HSE06 gives w-GaN:Er with Er at 41.7% of cation sites (σ = 0, single SQS configuration, Ga₂₈Er₂₀N₄₈) (remark: not checked against measurements) a longitudinal wave velocity along the c axis at constant electric displacement of 5.42 km s⁻¹.